Simulation summary

clean (110)-oriented GaAs surface, reaction AsH3(g) → AsH2* + H* (dissociative adsorption; AsH2 goes to the Ga atom and H to the Sb atom) at two bonded surface atoms (bare Ga and bare Sb), lateral cell area of 1.35 nm² by r2SCAN+rVV10 -> bond distance of the new As-Ga bond in the product state 2.43 Å, bond distance of the new H-Sb bond in the product state 1.75 Å